First-principles data

r2SCAN run on Nb (niobium) (#229), Sc at a substitutional site (Sc_{Nb}) finished: q_Bader(Sc) = 1.30 e, atomic magnetic moment of scandium = 0 Bohr magnetons, defect relaxation volume = 4.0 Å3, closest Sc-Nb contact = 2.94 Å